| compound | system | functional | remark | shortest bond length Ti-N [Å] | longest bond length Ti-N [Å] | bond length Ti-N (to the adsorbate) [Å] |
|---|---|---|---|---|---|---|
| clean TiN(100) surface | surface Ti atom (bonded to 5 N, and to N of the adsorbate; level with the adsorbate-free surface's top heavy atom; one of 4 alike) beside the adsorbed product of the step Sn(NMe2)4 → Sn(NMe2)3* + NMe2*, coverage = 0.86/nm2 | r²SCAN+rVV10 | the product may have lower forms | 2.09 | 2.14 | 2.27 |